Compound, Case, Theory, Remark, Result
"TiN(111) ending in a complete oxygen layer at the would-be nitrogen sites, with every third O atom bonded to H", "reaction [C5H13O2Si]* + Ru(tmm)(CO)3 → [C5H13O2Si]Ru(tmm)(CO)2* + CO (Ru(tmm)(CO)3 = tricarbonyl(trimethylenemethane)ruthenium) at a full inhibitor layer of trimethoxy(propyl)silane (bound by Si(nPr)(OMe)3 + H* → SiC5H13O2* + CH4O; 1.8 per nm²), 1.62 nm² cell", optB88-vdW//r²SCAN+rVV10, not checked against measurements, "TS energy relative to separated reactants 1.22 eV; activation barrier from the adsorbed state 2.00 eV; final-state energy with products adsorbed, relative to reactants at infinite separation 0.86 eV; reaction energy from the separated reactants to the separated products 1.08 eV"
amorphous Al2O3 with 7.2×10¹⁴ OH/cm², "reaction phenol → OPh* + H* (by O-H scission), 1.11 nm² cell", rev-vdW-DF2//r²SCAN+rVV10, r2SCAN+rVV10 missed its lab check on barriers; a lower path may exist; one patch of a glass that a learned potential made; the slab has a lower form, TS energy relative to separated reactants -0.43 eV
amorphous TiO2 with 4.1×10¹⁴ OH/cm², "reaction O-H* + TiCl4 → O-TiCl3* + HCl, 1.46 nm² cell", HSE06-D3(BJ)//r²SCAN+rVV10, r2SCAN+rVV10 missed its lab check on barriers; a higher saddle may lie on the way; one patch of a glass that a learned potential made, TS energy relative to separated reactants -1.30 eV
bare Ru(0001), "reaction [C4H9S]* + AlMe3 → Me* + [C4H9S]AlMe2 (AlMe3 = trimethylaluminium) at a full inhibitor layer of butanethiol (bound by BuSH → C4H9S* + ½ H2; 5.7 per nm²), 1.57 nm² cell", optB88-vdW//r²SCAN+rVV10, "not checked against measurements; from a constrained structure, not a true saddle; the top may be a constrained point on the way into the layer", TS energy relative to separated reactants 1.57 eV
amorphous SiO2 with 4.1×10¹⁴ OH/cm², "reaction O-H* + Ru(EtCp)2 → O-Ru(EtCp)* + EtCpH (Ru(EtCp)2 = bis(ethylcyclopentadienyl)ruthenium) at a full inhibitor layer of butyltrihydroxysilane (bound by Si(nBu)(OH)3 + H* → SiC4H11O2* + H2O; 2.8 per nm²), 1.45 nm² cell", rev-vdW-DF2//r²SCAN+rVV10, "not checked against measurements; from a constrained structure, not a true saddle; one patch of a glass that a learned potential made; the slab has a lower form", TS energy relative to separated reactants 2.32 eV; activation barrier from the adsorbed state 3.09 eV
a-Si3N4 slab terminated by NH2 (4.3 nm⁻²) and NH (4.3 nm⁻²), "reaction WF6 → WF5* + F* (opening one of the surface's Si-N bonds), 1.16 nm² cell", r²SCAN+rVV10, this method missed its lab check on barriers; a higher saddle may lie on the way; an unconfirmed saddle; its edge-sharing tetrahedra may be unusually reactive; one patch of a glass that a learned potential made; the slab has a lower form, TS energy relative to separated reactants -0.54 eV
borosilicate glass (BSG) with 4 B atoms per 15 Si atoms (Si30B8O72 cell), "reaction B-O + HF → B-F + H-O of one molecule with one B-O bond, at one 1.37 Å bond picked for a low transition state, with the attacked B bonded to 3 O, and the leaving O to 1 B and 1 Si at an angle of 124° to the bond", r²SCAN on r²SCAN+rVV10 geometries, "barely checked against measurements; the glass is a bond-switching model; probably about 0.2 eV too low, to judge by coupled cluster on molecules", transition state energy ETS (referenced to the free gas and pristine glass) 0.43 eV; ΔE‡ relative to the molecule's lowest minimum beside the bond 0.88 eV
bare Mo(110), "reaction MoO2Br2 → MoOBr2* + O*, 1.12 nm² cell", optB88-vdW//r²SCAN+rVV10, r2SCAN+rVV10 missed its lab check on barriers; a higher saddle may lie on the way; a structure isn't fully relaxed; an unconfirmed saddle, TS energy relative to separated reactants -4.95 eV
amorphous HfO2 with 6.7×10¹⁴ OH/cm², "reaction O-H* + Hf(NMe2)4 → O-Hf(NMe2)3* + HNMe2 (Hf(NMe2)4 = tetrakis(dimethylamido)hafnium) at a full inhibitor layer of ethanol (bound by EtOH + OH* → C2H5O* + H2O; 5.9 per nm²), 1.19 nm² cell", r²SCAN+rVV10, "not checked against measurements; a lower path may exist; from a constrained structure, not a true saddle; one patch of a glass that a learned potential made", "TS energy relative to separated reactants 3.23 eV; activation barrier from the adsorbed state 4.07 eV; ETS(inhibited) − ETS(uninhibited), each at its best site 5.28 eV"
"amorphous Si2N2O with surface coverages of 1.7 nm⁻² for NH2, 3.4 nm⁻² for OH and 3.4 nm⁻² for NH", "reaction N-H* + GeCl4 → N-GeCl3* + HCl, 1.18 nm² cell", optB88-vdW//r²SCAN+rVV10, r2SCAN+rVV10 missed its lab check on barriers; its edge-sharing tetrahedra may be unusually reactive; one patch of a glass that a learned potential made; the slab has a lower form, TS energy relative to separated reactants -0.10 eV
Si30C10O55H30 supercell representing OSG (SiCOH) with 1 terminal methyl per 3 Si, "reaction Si-CH3 + H2O → Si-OH + CH4 of one molecule with one Si-CH3 bond, lowest found in a search over such bonds", PBE0-D3(BJ) on r²SCAN+rVV10 geometries, "barely checked against measurements; the glass is a bond-switching model; probably about 0.2 eV too low, to judge by coupled cluster on molecules", transition state energy ETS (referenced to the free gas and pristine glass) 1.54 eV
"native oxide of tungsten, modeled as amorphous WO3 with 4.1 OH per nm²", "reaction Ru(tmm)(CO)3 → Ru(tmm)(CO)2* + CO (Ru(tmm)(CO)3 = tricarbonyl(trimethylenemethane)ruthenium) at a full inhibitor layer of acetic acid (bound by AcOH + OH* → C2H3O2* + H2O; 3.4 per nm²), 1.46 nm² cell", rev-vdW-DF2//r²SCAN+rVV10, "not checked against measurements; from a constrained structure, not a true saddle; one patch of a glass that a learned potential made", "TS energy relative to separated reactants 1.05 eV; activation barrier from the adsorbed state 1.69 eV; ETS(inhibited) − ETS(uninhibited), each at its best site -0.01 eV"
Cu(111) (clean surface), "reaction [C6H4N3]* + Hf(NMe2)4 → NMe2* + [C6H4N3]Hf(NMe2)3* (Hf(NMe2)4 = tetrakis(dimethylamido)hafnium) at a full inhibitor layer of benzotriazole (bound by benzotriazole → C6H4N3* + ½ H2; 4.7 per nm²), less one molecule per cell,, 1.48 nm² cell", r²SCAN+rVV10, not checked against measurements; an unconfirmed saddle, TS energy relative to separated reactants 1.55 eV; activation barrier from the adsorbed state 2.21 eV
clean (110)-oriented NiAl surface, "reaction [C6H6N]* + HfCl4 → Cl* + [C6H6N]HfCl3 at a full inhibitor layer of aniline (bound by aniline → C6H6N* + ½ H2; 4.3 per nm²), less one molecule per cell,, 0.92 nm² cell", r²SCAN+rVV10, "not checked against measurements; from a constrained structure, not a true saddle", TS energy relative to separated reactants -0.15 eV; activation barrier from the adsorbed state 0.49 eV
amorphous Ta2O5 with 4.7 OH per nm², "reaction O-[C4H12NSi]* + HfCl4 → O-HfCl3* + [C4H12NSi]Cl at a full inhibitor layer of bis(dimethylamino)dimethylsilane (bound by SiMe2(NMe2)2 + H* → SiC4H12N* + C2H7N; 3.1 per nm²), less one molecule per cell,, 1.27 nm² cell", r²SCAN+rVV10, not checked against measurements; one patch of a glass that a learned potential made; the slab has a lower form, "TS energy relative to separated reactants 0.70 eV; final-state energy with products adsorbed, relative to reactants at infinite separation -0.61 eV"
a-Y2Si2O7, "reaction Y-O + H2O → Y-OH + H-O of one molecule with one Y-O bond, at one 2.31 Å bond picked as typical, with the attacked Y bonded to 7 O, and the leaving O to 1 Si and 2 Y at angles of 87° and 127° to the bond", rev-vdW-DF2 on r²SCAN+rVV10 geometries, "barely checked against measurements; a learned potential made the glass; other bonds change too; probably about 0.2 eV too low, to judge by coupled cluster on molecules; the search is unsure in glasses with a metal; the highest of 2 saddles; the H passes by way of another atom; the attacked bond doesn't fully break", transition state energy ETS (referenced to the free gas and pristine glass) 0.70 eV
dimerized Si(100)-(2×1) surface saturated with one Cl atom per dimer atom, "reaction Si2H6 → SiH2(SiH3)* + H* (opening one of the surface's Si-Si bonds), 1.18 nm² cell", optB88-vdW//r²SCAN+rVV10, r2SCAN+rVV10 missed its lab check on barriers; a higher saddle may lie on the way, TS energy relative to separated reactants 1.79 eV
hydroxylated monoclinic ZrO2(-111) with 4.5 bridging OH nm⁻², "reaction [C4H8O]H* + Hf(NMe2)4 → [C4H8O]Hf(NMe2)3* + HNMe2 (Hf(NMe2)4 = tetrakis(dimethylamido)hafnium) at a full inhibitor layer of butanal (bound by butanal + H* → C4H9O*; 3.0 per nm²), less one molecule per cell,, 1.33 nm² cell", r²SCAN+rVV10, not checked against measurements; an unconfirmed saddle, TS energy relative to separated reactants -0.90 eV; activation barrier from the adsorbed state 1.18 eV
bare W(110), "reaction MoOCl4 → MoOCl3* + Cl* at a full inhibitor layer of butylphosphonic acid (bound by BuPO3H2 → PC4H10O3* + ½ H2; 5.4 per nm²), less one molecule per cell,, 1.48 nm² cell", rev-vdW-DF2//r²SCAN+rVV10, "not checked against measurements; the inhibitors move aside, over an unknown barrier; the reference layer relaxed to a lower form", TS energy relative to separated reactants -1.22 eV
amorphous hydrogenated silicon carbonitride (a-SiCN:H) containing 39 at.% hydrogen (Si36N22C28H54 model), "reaction Si-CH3 + HF → Si-F + CH4 of one molecule with one Si-CH3 bond, at one 1.87 Å bond picked as typical, with the attacked Si bonded to 2 N and 2 C, and the leaving C to 3 H and 1 Si at angles of 107°, 111° and 115° to the bond", r²SCAN on r²SCAN+rVV10 geometries, "barely checked against measurements; the glass is a bond-switching model; probably about 0.2 eV too low, to judge by coupled cluster on molecules", transition state energy ETS (referenced to the free gas and pristine glass) 1.65 eV; ΔE‡ relative to the molecule's lowest minimum beside the bond 1.22 eV
a-Al2SiO5, "reaction Si-O + HF → Si-F + H-O of one molecule with one Si-O bond, mean over 2 typical bonds", PBE0-D3(BJ) on r²SCAN+rVV10 geometries, "barely checked against measurements; a learned potential made the glass; probably about 0.2 eV too low, to judge by coupled cluster on molecules; the search is unsure in glasses with a metal; the molecule may have easier ways to react; at some sites it includes a lasting rearrangement of the glass", transition state energy ETS (referenced to the free gas and pristine glass) 1.13 eV
BPSG oxide with atomic ratios B/Si = 3/14 and P/Si = 2/14 (simulation cell Si28B6P4O75), "reaction P=O + NH3 → P(NH2)-OH of one molecule with one P=O bond, at one 1.46 Å bond picked for a low product, with the attacked P bonded to 4 O, and the double bond's O to 1 P", rev-vdW-DF2 on r²SCAN+rVV10 geometries, "barely checked against measurements; the glass is a bond-switching model; probably about 0.2 eV too low, to judge by coupled cluster on molecules", transition state energy ETS (referenced to the free gas and pristine glass) 2.01 eV
"Cu2O(100) with bridging OH at an areal density of 5.6/nm², standing in for copper's native oxide", "reaction O-H* + MoCl5 → O-MoCl4* + HCl at a full inhibitor layer of aniline (bound by aniline + OH* → C6H6N* + H2O; 4.2 per nm²), 1.43 nm² cell", HSE06-D3(BJ)//r²SCAN+rVV10, not checked against measurements, "TS energy relative to separated reactants 1.53 eV; ETS(inhibited) − ETS(uninhibited), each at its best site 3.54 eV; final-state energy with products adsorbed, relative to reactants at infinite separation -0.18 eV; reaction energy from the separated reactants to the separated products 0.14 eV"
amorphous Al3O3N, "reaction Al-O + H2O → Al-OH + H-O of one molecule with one Al-O bond, at one 1.85 Å bond picked for a low transition state, with the attacked Al bonded to 4 O and 1 N, and the leaving O to 3 Al at angles of 132° and 139° to the bond", r²SCAN on r²SCAN+rVV10 geometries, "barely checked against measurements; a learned potential made the glass; other bonds change too; probably about 0.2 eV too low, to judge by coupled cluster on molecules; the search is unsure in glasses with a metal; a higher saddle may lie on the way", transition state energy ETS (referenced to the free gas and pristine glass) 0.27 eV
amorphous SiOCN with 11% H (modelled as Si40O40N18C10H14), "reaction Si-C + H2O → Si-OH + H-C of one molecule with one Si-C bond, at one 1.86 Å bond picked as typical, with the attacked Si bonded to 2 O, 1 N and 1 C, and the leaving C to 2 H and 2 Si at angles of 109°, 110° and 112° to the bond", PBE0-D3(BJ) on r²SCAN+rVV10 geometries, "barely checked against measurements; the glass is a bond-switching model; probably about 0.2 eV too low, to judge by coupled cluster on molecules", transition state energy ETS (referenced to the free gas and pristine glass) 1.73 eV; ΔE‡ relative to the molecule's lowest minimum beside the bond 2.47 eV
porous OSG (SiCOH) network of composition Si27C18O45H54 with three Si atoms for every two methyl groups, "reaction Si-O + HF → Si-F + H-O of one molecule with one Si-O bond, at one 1.62 Å bond picked as typical, with the attacked Si bonded to 3 O and 1 C, and the leaving O to 2 Si at an angle of 141° to the bond", rev-vdW-DF2 on r²SCAN+rVV10 geometries, "barely checked against measurements; the glass is a bond-switching model; probably about 0.2 eV too low, to judge by coupled cluster on molecules", transition state energy ETS (referenced to the free gas and pristine glass) 0.88 eV; ΔE‡ relative to the molecule's lowest minimum beside the bond 1.28 eV
amorphous Na2Si2O5, "reaction Si-O + H2O → Si-OH + H-O of one molecule with one Si-O bond, mean over 3 typical bonds", r²SCAN on r²SCAN+rVV10 geometries, "barely checked against measurements; a learned potential made the glass; probably about 0.2 eV too low, to judge by coupled cluster on molecules; the search is unsure in glasses with a metal; at some sites the attacked bond doesn't fully break; at some sites it includes a lasting rearrangement of the glass; at some sites a higher saddle may lie on the way", transition state energy ETS (referenced to the free gas and pristine glass) 1.27 eV
amorphous InGaZnO4, "reaction In-O + H2O → In-OH + H-O of one molecule with one In-O bond, at one 2.27 Å bond picked as typical, with the attacked In bonded to 6 O, and the leaving O to 2 Ga, 1 Zn and 1 In at angles of 95°, 96° and 96° to the bond", r²SCAN on r²SCAN+rVV10 geometries, "barely checked against measurements; a learned potential made the glass; other bonds change too; probably about 0.2 eV too low, to judge by coupled cluster on molecules; the search is unsure in glasses with a metal; the attacked bond doesn't fully break; a higher saddle may lie on the way", transition state energy ETS (referenced to the free gas and pristine glass) 1.47 eV